Crystal, Symmetry, Case, Functional, Remark, Result
two-atom system of uncharged As and Ta in free space, -, "lowest-energy state found, zero impact parameter, as a function of c.m. collision energy", scalar-relativistic ωB97M-V, not checked against measurements, minimum approach distance at an energy of 300 eV 0.897 Å; minimum approach distance at an energy of 1000 eV 0.667 Å; minimum approach distance at an energy of 3000 eV 0.492 Å
ring scission on Ru(0001) (*cyclo[SiSiSi] → *SiSiSi), -, -, rev-vdW-DF2, not checked against measurements; an adsorbate's atoms are at most weakly bonded to each other, "surface reaction energy ΔE, each adsorbate in its own cell 0.20 eV"
amorphous TiO2 surface with an OH density of 4.1 nm⁻², -, "TiCl4 adsorbed on a full inhibitor layer of bis(dimethylamino)dimethylsilane (bound by SiMe2(NMe2)2 + H* → SiC4H12N* + C2H7N; 2.0 per nm²), 1.46 nm² supercell", transition-state theory on r²SCAN+rVV10, not checked against measurements; one patch of a glass that a learned potential made; with estimated vibrations, "Arrhenius desorption activation energy of the intact molecule at 250 °C 0.47 eV; log10 of the attempt frequency for molecular desorption in s⁻¹ at 250 °C 16.2; lg(k_des/s⁻¹), molecular desorption, T = 150 °C 10.6; lg(k_des/s⁻¹), molecular desorption, T = 250 °C 11.7; lg(k_des/s⁻¹), molecular desorption, T = 350 °C 12.4"
4H-SiC, P63mc, "Ir on Si's site, 4H polytype, hexagonal (h) Si site, charge +1, no free-carrier scattering, 1e20 defects/cm³, averaged over directions", r²SCAN + T-matrix and Boltzmann transport, this method missed its lab check on dopants that give free carriers; the defect's scattering is probably a little low, relative decrease in lattice thermal conductivity κL at 300 K 68 %; increase in inverse thermal conductivity at 300 K 4.9 m K/kW
TiN(001)/m-ZrO2(010)/TiN(001) (+5.5 O/nm²), -, Ti atom (bonded to 6 N at 2.11 to 2.17 Å; 4.3 Å into the electrode from the electrode's outer plane) in a stack, DFT-r2SCAN, one small model of the interface, Ti Bader charge (ground state) 1.81 e
tetragonal Ag1 P1 Pd5, "P4/mmm, tetragonal", -, RPBE, not checked against measurements, "ρλ along the a axis at constant λ 13.2 ×10⁻¹⁶ Ω m²; resistivity–mean free path product for transport along c, constant-λ approximation 13.9 ×10⁻¹⁶ Ω m²; (ρ₀λ)_avg, average over transport directions, constant mean free path 13.4 ×10⁻¹⁶ Ω m²"
reaction Rh(acac)(CO)2* → Rh(acac)(CO)* + CO* on Rh(111) precovered with 3.8 NH per nm², -, "1.57 nm² cell, acac: acetylacetonate", rev-vdW-DF2, -, "dTS(Rh-C), breaking bond 2.88 Å; transition-state imaginary-mode wavenumber with immobile slab atoms, sign dropped 167 cm-1; net QTAIM charge on the adsorbate in the transition state -0.47 e; E_ZPE(TS) − E_ZPE(IS) -0.03 eV"
a-InGaZnO4 model prepared by cooling at 3 K/ps, -, "In atom (neighbours O at 2.15, 2.25, 2.26, 2.39 and 2.45 Å; nearest metal Ga at 3.10 Å; 1.84 Å from the defect) with the most spin in its sphere at an O vacancy (charge +1; the missing O was bonded to 3 In; nearest metals In at 1.8 Å, In at 2.3 Å, In at 2.4 Å, Ga at 2.9 Å and Ga at 3.5 Å)", HSE06 on r²SCAN geometries, a learned potential made the glass; it may ionize in a larger cell; this form is never the stable one in HSE06, Ns↑ − Ns↓ in the atom's PAW sphere 0.164 electrons; p contribution to the atom's net spin in its projector augmented-wave (PAW) sphere 0.051 electrons; spin-up minus spin-down d occupation in the atom's PAW sphere 0.005 electrons
"Cu native-oxide surrogate, Cu2O(100) with 5.6 bridging OH per square nanometer", -, "RuO4 adsorbed, 1.43 nm² supercell", r²SCAN+rVV10, an electron probably moves on adsorption, minimum O(molecule)–Cu(surface) distance 1.99 Å; minimum O(molecule)–H(surface) distance 1.84 Å; maximum relative elongation of the molecule's Ru–O bonds on adsorption 7 %; net Bader charge on the adsorbed molecule -1.41 e
monoclinic hafnium(IV) oxide, -, "carbon-sulfur pair (C(O)–S(O)), charge -2, on the O site with 4 Hf at 2.14 to 2.25 Å and the O site with 3 Hf at 2.04 to 2.14 Å, atom: C with 4 Hf at 2.09 to 2.17 Å and 2 O at 2.61 to 2.69 Å, part of the defect", HSE06 ΔSCF on r²SCAN geometries, such values missed their lab check, C 1s XPS chemical shift vs. interstitial C (q = +4) -12.46 eV
the gas-phase dissociation Rh(acac)(CO) → Rh(acac) + CO, -, acac: acetylacetonato, ωB97M-V//ωB97X-D3(BJ), not checked against measurements; far from the other functionals; a ground state's spin is unsure; spin-contaminated, ΔE_diss(0 K) 2.01 eV
dissociative ionization of gaseous Fe(CO)2(NO)2 to Fe(CO)2(NO)⁺ + NO + 2e⁻ by electron impact, -, -, ωB97M-V//ωB97X-D3(BJ), not checked against measurements; spin-contaminated, reaction threshold energy from thermochemistry at 0 K 8.66 eV
(2×1)-reconstructed Si(100) surface with each dimer atom capped by one H, -, "O atom (in CO2; bonded to C) of reacted CO2 (inserted into a surface Si-Si bond), coverage = 0.85/nm2", r²SCAN+rVV10, other products may be lower, "bond distance R(O–C) 1.20 Å; height along the surface normal, measured from the adsorbate-free slab's topmost heavy atom 2.7 Å"
gaseous NbO(NH2), -, name: amidooxoniobium, B2GP-PLYP-D3(BJ)//ωB97X-D3(BJ), not checked against measurements, first vertical ionization energy 6.95 eV; adiabatic ionization potential 6.73 eV; vertical first electron affinity 0.76 eV
gas-phase ion-pair formation e⁻ + BCl2(StBu) → BCl2⁻ + StBu⁺ (rearranged) + e⁻, -, -, B2GP-PLYP-D3(BJ)//ωB97X-D3(BJ), not checked against measurements, reaction threshold energy from thermochemistry at 0 K 9.50 eV
CH3NCH* → CH3N* + CH* on the Si-terminated C49-TiSi2(021) surface (a < c < b), -, -, r²SCAN+rVV10//rev-vdW-DF2, the same calculation in rev-vdW-DF2 missed its lab check, "ETS − EIS, with the adsorbed reactant as initial state 0.75 eV"
gaseous Mn2(CO)10, -, name: dimanganese decacarbonyl, ωB97M-V without VV10//ωB97X-D3(BJ), -, electric dipole moment 0.00 D
hexagonal Pd2Ge, -, after r2SCAN structural relaxation, r²SCAN + SOC + Boltzmann transport with a constant mean free path, not checked against measurements, "Δρ⊥/ρ0 (orbital, averaged over three axes, Bλ = 100 T·nm) 2.3 %; Δρ⊥/ρ0 (orbital, averaged over three axes, Bλ = 1000 T·nm) 54 %; longitudinal orbital magnetoresistance Δρ/ρ at Bℓ = 100 T nm, averaged over three axes 0.70 %; longitudinal orbital magnetoresistance Δρ/ρ at Bℓ = 1000 T nm, averaged over three axes 13 %"
a 3-layer stack of MoSe2 in AbA BaB AbA stacking, -, "sites lettered from the bottom, anions in capitals", r²SCAN+rVV10, not checked against measurements, per-interface interlayer cohesive energy 21.98 meV Å⁻²; electrostatic potential step Δφ across the slab (vacuum above minus below) 0.0 mV; perpendicular 2D polarization P⊥ (positive from bottom to top) 0.000 pC/m
atomic C adsorbed on Mo(110) precovered with 12.5 CO per nm², -, 1.12 nm² cell, RPBE//rev-vdW-DF2, the same calculation in rev-vdW-DF2 missed its lab check on clean surfaces, formation energy referenced to gas-phase CH4 and H2 2.56 eV; change in E_ads with respect to the pristine surface (positive = less strongly bound) 1.28 eV
gaseous AsF, -, name: arsenic monofluoride, ωB97M-V//ωB97X-D3(BJ), -, energy of the optimised cation relative to the vertically ionised molecule -0.11 eV; energy change of the anion on relaxation from the neutral geometry -0.10 eV
oxygen vacancy near the a-SiO2/a-InGaZnO4 interface, -, "0.8 Å into the amorphous InGaZnO4 from interface 1, total charge 0, reaction: among the atoms of the O vacancy + H2, a step that breaks Ga-H, In-O, In-O, In-Si and O-H and forms Ga-H, In-O, In-O and Si-H", HSE06 + transition-state theory with a kT/h prefactor, one path at one site in one model; a more direct path may be much lower; not checked against measurements, log10 of the forward rate constant (s⁻¹) from the ZPE-corrected barrier at 125 °C -4.5; log10 of the forward rate constant (s⁻¹) from the ZPE-corrected barrier at 400 °C 2.9; base-10 logarithm of the reverse rate constant (s⁻¹) including zero-point energy at 125 °C -7.8; base-10 logarithm of the reverse rate constant (s⁻¹) including zero-point energy at 400 °C 0.9
amorphous 1:3:2 indium-gallium-zinc oxide, -, "O atom (bonded to 3 Ga; 3.02 Å from the defect) at interstitial H (charge -1; as H on metal; nearest metals Ga at 1.6 Å, Zn at 1.8 Å, Ga at 3.0 Å, Ga at 3.3 Å and Zn at 3.4 Å)", DFT-r2SCAN, such values missed their lab check; a learned potential made the glass; usually not the lowest form at this charge, ¹⁷O quadrupolar coupling constant C_Q 6.01 MHz; asymmetry parameter η of the electric field gradient tensor 0.61
amorphous Ga-Zn-O with Ga:Zn = 1:1, -, "O atom (neighbours Ga at 1.84 Å (which has 4 O), Ga at 1.96 Å (5 O), Zn at 2.02 Å (4 O); 1.92 Å from the defect) at an O vacancy (charge +2; the missing O was bonded to 2 Ga and 1 Zn; nearest metals Ga at 1.9 Å, Ga at 2.0 Å, Zn at 2.2 Å, Zn at 3.1 Å and Ga at 3.2 Å)", LAK on r²SCAN geometries, such values missed their lab check; a learned potential made the glass, ¹⁷O quadrupolar coupling constant C_Q 5.17 MHz; asymmetry parameter η of the electric field gradient tensor 0.78